Computed values

With PBEsol, we obtain for UIrPb2 (space group Immm) a mass per unit volume of 14.41 g cm⁻³, a mean nearest-neighbour (NN) spacing of 2.796 Å, a lattice parameter a of 3.409 Å, a lattice constant b of 10.76 Å, a c of 21.24 Å and an average distance from the Pb site to its first coordination shell of 2.988 Å.
Calculations on In2GaSbN4 (space group Amm2) with r2SCAN yield a mass per unit volume of 6.720 g cm⁻³, a mean nearest-neighbour (NN) spacing of 2.054 Å, a lattice parameter a of 3.364 Å, a lattice constant b of 7.568 Å, a c of 9.263 Å and an average Sb-site bond length (4 nearest neighbors) of 2.227 Å.
With r2SCAN, we obtain for InAl3PBi3 (space group Pmm2) a mass per unit volume of 5.910 g cm⁻³, a mean nearest-neighbour (NN) spacing of 2.608 Å, a lattice parameter a of 4.380 Å, a lattice constant b of 8.843 Å and a c of 6.194 Å.
With r2SCAN, we obtain for HfRuGa2 (space group Cmcm) a mass per unit volume of 10.72 g cm⁻³, a mean nearest-neighbour (NN) spacing of 2.569 Å, a lattice parameter a of 4.269 Å, a lattice constant b of 9.716 Å, a c of 6.260 Å and an average Ru-site bond length (9 nearest neighbors) of 2.674 Å.
With PBEsol, we obtain for Na2PtC6N6 (space group P-31m) a mass per unit volume of 2.573 g cm⁻³, a mean nearest-neighbour (NN) spacing of 1.403 Å, a lattice parameter a of 6.616 Å, a c of 6.761 Å and an average Na-site bond length (6 nearest neighbors) of 2.524 Å.
Calculations on TiPt2Al5 (space group P2/m) with r2SCAN yield a mass per unit volume of 7.889 g cm⁻³, a mean nearest-neighbour (NN) spacing of 2.742 Å, a lattice parameter a of 4.740 Å, a lattice constant b of 5.667 Å, a c of 4.762 Å and a β (conventional cell) of 109.5 °.
Calculations on Pd2InBi3 (space group Amm2) with r2SCAN yield a mass per unit volume of 10.56 g cm⁻³, a mean nearest-neighbour (NN) spacing of 2.895 Å, a lattice parameter a of 3.339 Å, a lattice constant b of 4.139 Å, a c of 21.71 Å and an average distance from the Pd site to its first coordination shell of 3.037 Å.
With r²SCAN+D3(BJ), we obtain for PtTe2 (space group P6_3/mmc) a mass per unit volume of 9.713 g cm⁻³, a mean nearest-neighbour (NN) spacing of 2.716 Å, a lattice parameter a of 3.861 Å, a c of 11.93 Å and a shortest interatomic distance involving Pt of 2.716 Å. As measured, PtTe2 (moncheite, P-3m1) has a density of 10.16 g/cm³.